First-principles data

formula; symmetry; system; method; remark; result
Hf3TaSSe7; Cm; -; PBE+D3(BJ); -; mean interlayer distance 6.052 Å
GaAlNAs; Pmm2; C substituting for N, 25% C; PBE; -; near-Fermi-level density of states (DOS, window half-width ≈ 0.4 eV) 0.179 states/eV per atom
rhombohedral Zr2CN; #166; S substituting for N, 1-in-7 replacement; PBEsol; -; "a 3.295 Å; lattice constant c 16.18 Å; average of the 6 shortest interatomic distances from the doping site 2.474 Å; volumetric strain based on volume per atom 3.116 %"
monoclinic Sr2CN2Cl2(1 0 0) surface; #12; 4.8 Å thin film; PBEsol; -; γ_surf 0.62 J/m²
Ge5Si9; R3m; As substituting for Ge (site 1 of 5), 1 in 15; PBEsol; -; "a 3.909 Å; lattice constant c 66.71 Å; average of the 4 shortest interatomic distances from the doping site 2.430 Å; volumetric strain based on volume per atom -0.106 %"
orthorhombic WP2 (tungsten diphosphide); #36; -; LDA; -; near-Fermi-level density of states (DOS, window half-width ≈ 0.2 eV) 0.183 states/eV per atom
rhombohedral SnCdSeTe; #160; neutral Sn-on-Te antisite defect, supercell size: 28 atoms, reference: pure elements; RPBE; doubtful: it includes the strain energy of another functional's geometry; E_form 1.47 eV
orthorhombic WMoGe2Si2; #65; -; PBE; -; "a 4.650 Å; unit cell dimension b 8.077 Å; lattice constant c 4.638 Å; ρ 9.175 g/cm³; mean nearest-neighbor separation 2.644 Å; minimum interatomic distance 2.598 Å"
PbFCl-type yttrium oxychloride(1 0 0) surface; -; 9.8 Å thin film; revPBE; -; E_vac − E_CBM 1.57 eV
tetragonal WMoO6; #103; -; revPBE; doubtful: it includes the strain energy of another functional's geometry; ΔHf -1.88 eV atom⁻¹
tetragonal HfO2 (hafnium oxide); #137; (1 0 0) slab, 7.0 Å thin film; PET-OMat-S (machine-learned potential); -; γ_surf 0.97 J/m²
nevskite (BiSe); P-3m1; neutral Bi-on-Se antisite (site 3 of 3), 36-atom cell, Bi-rich; LDA; doubtful: it includes the strain energy of another functional's geometry; E_form 0.14 eV